With DFT (LDA), we obtain for RbK2Cu3AsP (R3m, rhombohedral) a B0 of 34 GPa.
Calculations on Ba4N2HCl (R-3m, rhombohedral) with vdW-DF3-opt2 (remark: doubtful) yield a mh* (harmonic average over directions) of 1.541 m_e.
With r2SCAN+D4, we obtain for AuAlS2 (P6_3/mmc, hexagonal) a volume of 19.1 Å³/atom.
Calculations on TiCu4Al (Cmmm, orthorhombic) with DFT-PBEsol yield a lowest zone-center optical phonon frequency (negative if imaginary) of 22.15 cm⁻¹.